The etch step (*O)2(*S)SiF + HCl(g) → (*O)(*S)SiClF + *OH (HCl breaking the Si-O back bond; S in place of one of the site's O neighbours) on hydroxylated α-cristobalite SiO2(101) with 4.9 single silanols per nm² (1.63 nm² supercell) was studied in transition-state theory on ωB97M-V//r²SCAN+rVV10 with a CCSD(T) cluster correction (remark: r2SCAN+rVV10 missed its lab check on barriers), where its base-10 logarithm of the forward rate per unoccupied site in s⁻¹, from the gas at 1 Torr, 25 °C equals -22.2, its base-10 logarithm of the forward rate per unoccupied site in s⁻¹, from the gas at 1 Torr, 250 °C equals -11.6, its base-10 logarithm of the forward rate per unoccupied site in s⁻¹, from the gas at 1 Torr, 600 °C equals -6.0, its log10 of the first-order rate constant in s⁻¹ for reaction of the adsorbed reactant at 25 °C equals -16.0 and its log10 of the first-order rate constant in s⁻¹ for reaction of the adsorbed reactant at 250 °C equals -4.0.
Bis(ethylcyclopentadienyl)ruthenium adsorbed on a full inhibitor layer of 1,3-dimethylimidazol-2-ylidene (bound by IMe → C5H7N2* + ½ H2; 3.4 per nm²) on bare TiN(100) surface (surface cell area 1.78 nm², p = 10 Pa) was studied in transition-state theory on rev-vdW-DF2//r²SCAN+rVV10 (remark: not checked against measurements; its electronic state is in doubt; with estimated vibrations), where its log₁₀ of the equilibrium fractional surface coverage of the undissociated molecule at 250 °C, reactions excluded equals -8.7.
Within DD-r²SCAN, a Co(Hf) center in HZO (Pc) (net magnetization 2 μB (q = +1), 3 μB (q = 0), metastable geometry for q = 0) (remark: the same atoms are lower as another defect) is found to have a total mass-weighted distortion ΔQ (+1/0) of 3.54 amu^½ Å and a largest single-atom relaxation between charge states +1 and 0 of 0.31 Å.
Within LAK + Landauer transport, zinc impurity at the Σ5 (210)[001] symmetric tilt boundary in fcc rhodium (replacing Rh, 1.24 solute atoms per nm²) (remark: the same calculation in r2SCAN missed its lab check on pure metals' clean boundaries; may not be converged) is found to have a solute contribution to the specific grain boundary resistance of 0.067 fΩ m², an area-specific resistance of 0.369 fΩ m², a R̄ of 46.7 % and a Landauer G/A of 1.266 ×10¹⁵ S/m².